compound  space group  case  theory  remark  result
TiN  Fm-3m, no. 225  free-standing 1.83 nm thick (111) film, 15-layer slab, Ti-terminated on both sides  RPBE on rescaled r2SCAN geometries  this method missed its lab check on elements' work functions  work function 4.33 eV
adlayer of NiCp on Si-terminated NiSi2(111)  -  slab cell with a surface area of 1.54 nm²  rev-vdW-DF2  at best metastable in rev-vdW-DF2  work function (3.3 per nm²) 4.26 eV; mean Bader charge per adsorbate (3.3 per nm²) -0.63 e; work function (5.9 per nm²) 4.25 eV; mean Bader charge per adsorbate (5.9 per nm²) -0.34 e
NiSi  Pnma, no. 62  free-standing 1.84 nm thick (010) film, 11-atomic-layer slab, ordered N adsorption on the top side at a coverage of 3.5 × 10¹⁴ atoms/cm²  PBEsol on rescaled r2SCAN geometries  this method missed its lab check on elements' work functions  work function (mean of the top and bottom faces) 4.76 eV
single Cr atom on freestanding pristine monolayer 1T-TiS2  -  adsorbed state, 48-atom supercell of the sheet  r2SCAN+rVV10  -  work function (on the atom's side) 5.26 eV
lone vanadium adatom on suspended monolayer graphene with a subnanometre pore of one missing C6 ring, its 6 rim atoms replaced by nitrogen  -  adsorbed state, 66-atom supercell of the sheet  r2SCAN+rVV10  -  work function (on the atom's side) 4.07 eV
Cl adsorbed on clean NiAl(110), coverage 13.0 nm⁻²  -  0.92 nm² slab cell  r2SCAN+rVV10  a rebuilt layer, which a real surface needn't reach; this method missed its lab check on level shifts  work function 6.26 eV; change in work function from the unmodified surface 1.38 eV
CO/Rh(211)  -  slab cell with a surface area of 1.07 nm²  rev-vdW-DF2  -  work function (9.4 per nm²) 6.87 eV; mean Bader charge per adsorbate (9.4 per nm²) -0.17 e; work function (11.2 per nm²) 7.14 eV; mean Bader charge per adsorbate (11.2 per nm²) -0.17 e; work function (13.1 per nm²) 7.04 eV; mean Bader charge per adsorbate (13.1 per nm²) -0.17 e
pseudomorphic Al on bare θ-TaN(0001), ending in Ta  -  1 monolayer  r2SCAN+rVV10  the slab's magnetism may be an artefact  work function 4.20 eV; shortest distance from the first layer to substrate Ta 2.84 Å; Bader charge per atom of the first layer 0.00 e; magnitude of the top layer's Hirshfeld spin moment per atom 0.21 μB
initially bare cubic TaN(100), after adsorbing 2.6 F per nm²  -  0.77 nm² cell  rev-vdW-DF2//r2SCAN+rVV10  the starting surface has a lower form  work function 4.69 eV; change in work function from the unmodified surface 1.17 eV
Cu  Fm-3m, no. 225  free-standing 1.45 nm thick (111) film, 7 ML thick  r²SCAN  this method missed its lab check on elements' work functions  work function 4.82 eV
CoSi2  Fm-3m, no. 225  free-standing 1.23 nm thick (111) film, 12-atomic-layer slab, Si-terminated on both sides, unrelaxed spacing of 0.77 Å to the subsurface Co layer, ordered N adlayer of 8.2 atoms/nm² on the top surface  PBEsol on rescaled r2SCAN geometries  this method missed its lab check on elements' work functions  work function (mean of the top and bottom faces) 5.34 eV
MoSi2  I4/mmm, no. 139  free-standing 1.81 nm thick (110) film, 8-atomic-layer slab, ordered F adsorption on the top side at a coverage of 5.6 × 10¹⁴ atoms/cm²  RPBE on rescaled r2SCAN geometries  this method missed its lab check on elements' work functions  work function (mean of the top and bottom faces) 4.73 eV
an adlayer of OH on Mo(321)  -  1.11 nm² cell  rev-vdW-DF2  -  work function (7.2 per nm²) 3.27 eV; mean Bader charge per adsorbate (7.2 per nm²) -0.61 e; work function (9.0 per nm²) 2.89 eV; mean Bader charge per adsorbate (9.0 per nm²) -0.62 e; work function (10.8 per nm²) 2.55 eV; mean Bader charge per adsorbate (10.8 per nm²) -0.62 e
initially bare Ir(111), after adsorbing 1.3 F per nm²  -  0.76 nm² cell  rev-vdW-DF2//r2SCAN+rVV10  r2SCAN+rVV10 missed its lab check on level shifts  work function 6.19 eV; change in work function from the unmodified surface 0.42 eV
adlayer of Me-amd on Al-terminated RuAl(100)  -  1.61 nm² cell, Me-amd: N,N'-dimethylacetamidinate  rev-vdW-DF2  -  work function (0.6 per nm²) 2.89 eV; mean Bader charge per adsorbate (0.6 per nm²) -0.99 e; work function (1.2 per nm²) 2.56 eV; mean Bader charge per adsorbate (1.2 per nm²) -1.00 e; work function (1.9 per nm²) 2.26 eV; mean Bader charge per adsorbate (1.9 per nm²) -1.01 e
CuAl2  I4/mcm  free-standing 1.48 nm diameter [100] nanowire, 72 atoms per repeat, as Al48Cu24  r²SCAN  this method missed its lab check on elements' work functions; partly reconstructed from the ideal cut  work function 4.29 eV
OH adsorbed on Ni-terminated δ-Ni2Si(100) (axes b < a < c)  -  slab cell with a surface area of 1.05 nm²  rev-vdW-DF2  -  work function (1.0 per nm²) 4.76 eV; mean Bader charge per adsorbate (1.0 per nm²) -0.74 e; work function (3.8 per nm²) 4.33 eV; mean Bader charge per adsorbate (3.8 per nm²) -0.74 e; work function (5.7 per nm²) 4.15 eV; mean Bader charge per adsorbate (5.7 per nm²) -0.74 e
coherent epitaxial Nb layer on clean TiC(100)  -  3-ML overlayer  r2SCAN+rVV10  -  work function 4.08 eV; shortest distance from the first layer to substrate C 2.14 Å; Bader charge per atom of the first layer 0.35 e; magnitude of the top layer's Hirshfeld spin moment per atom 0.00 μB; top layer's d-band centre relative to the Fermi level 0.77 eV
Al3Sc  Pm-3m  free-standing 1.89 nm thick (111) film, 8 atomic layers  r²SCAN  this method missed its lab check on elements' work functions  work function 4.38 eV
RhAl  Pm-3m, no. 221  free-standing 0.63 nm thick (110) film, 3-atomic-layer slab, ordered H adsorption on the top side at a coverage of 8 × 10¹⁴ atoms/cm²  r²SCAN  this method missed its lab check on elements' work functions  work function (mean of the top and bottom faces) 4.88 eV
Os grown pseudomorphically on Ag(100)  -  3-ML overlayer  r2SCAN+rVV10  -  work function 5.17 eV; shortest distance from the first layer to substrate Ag 2.87 Å; Bader charge per atom of the first layer -0.06 e; magnitude of the top layer's Hirshfeld spin moment per atom 0.87 μB; top layer's d-band centre relative to the Fermi level -1.30 eV
Si-terminated TaSi2(10-12) with an adlayer of (CH3)3CN  -  slab cell with a surface area of 2.04 nm²  rev-vdW-DF2  -  work function (3.9 per nm²) 3.40 eV; mean Bader charge per adsorbate (3.9 per nm²) -1.33 e
C/Ti5Si3(0001) adlayer system with atomic C on the mixed Si/Ti termination  -  slab cell with a surface area of 1.44 nm²  rev-vdW-DF2  the surface itself rearranges; the program warned about an electronic state  work function (4.2 per nm²) 4.59 eV; mean Bader charge per adsorbate (4.2 per nm²) -2.14 e; work function (8.3 per nm²) 4.71 eV; mean Bader charge per adsorbate (8.3 per nm²) -2.12 e
atomic Al adlayer on Ni(111)  -  slab cell with a surface area of 0.85 nm²  rev-vdW-DF2  -  work function (1.2 per nm²) 4.85 eV; mean Bader charge per adsorbate (1.2 per nm²) 1.00 e; work function (9.4 per nm²) 4.63 eV; mean Bader charge per adsorbate (9.4 per nm²) 0.85 e; work function (11.8 per nm²) 4.64 eV; mean Bader charge per adsorbate (11.8 per nm²) 0.73 e
Re grown pseudomorphically on Rh(110)  -  overlayer coverage Θ = 1 monolayer  r2SCAN+rVV10  the slab's magnetism may be an artefact  work function 4.46 eV; shortest distance from the first layer to substrate Rh 2.53 Å; Bader charge per atom of the first layer 0.32 e; magnitude of the top layer's Hirshfeld spin moment per atom 0.00 μB; top layer's d-band centre relative to the Fermi level -1.09 eV
CoAl  Pm-3m, no. 221  free-standing 0.93 nm diameter [110] nanowire, 24 atoms per unit cell, composition Al12Co12  PBEsol  this method missed its lab check on elements' work functions  work function 4.31 eV
CoSi  P213, no. 198  free-standing 0.66 nm thick (100) film, 12-atomic-layer slab, both surfaces Co/Si-terminated and cut 0.87 Å above the next Co/Si layer, ordered H adlayer on the top surface at 5.2 atoms/nm²  RPBE on rescaled r2SCAN geometries  this method missed its lab check on elements' work functions  work function (mean of the top and bottom faces) 4.45 eV
initially bare Al(110), after adsorbing 4.4 S per nm²  -  0.90 nm² cell  RPBE//r2SCAN+rVV10  a rebuilt layer, which a real surface needn't reach; r2SCAN+rVV10 missed its lab check on level shifts  work function 4.14 eV; change in work function from the unmodified surface 0.12 eV
O adlayer on the Si-terminated t-WSi2(112) surface  -  slab cell with a surface area of 1.24 nm²  rev-vdW-DF2  -  work function (0.8 per nm²) 4.65 eV; mean Bader charge per adsorbate (0.8 per nm²) -1.62 e
an adlayer of CH3O on Si-terminated C54-TiSi2(111)  -  1.36 nm² cell  rev-vdW-DF2  the surface itself rearranges; lies above a mixture of thinner and denser layers in rev-vdW-DF2  work function (4.4 per nm²) 3.64 eV; mean Bader charge per adsorbate (4.4 per nm²) -0.83 e
adlayer of TaCp on Al-terminated Al3Ta(110)  -  slab cell with a surface area of 1.86 nm²  rev-vdW-DF2  -  work function (0.5 per nm²) 3.90 eV; mean Bader charge per adsorbate (0.5 per nm²) -0.42 e; work function (1.1 per nm²) 3.73 eV; mean Bader charge per adsorbate (1.1 per nm²) -0.16 e; work function (2.7 per nm²) 3.64 eV; mean Bader charge per adsorbate (2.7 per nm²) -0.28 e
PtSi  Pnma, no. 62  free-standing 1.12 nm thick (100) film, atomic layers: 16, termination: Si on Pt (both surfaces), as-cut outer layer spacing: 0.96 Å  r²SCAN  this method missed its lab check on elements' work functions  work function 5.01 eV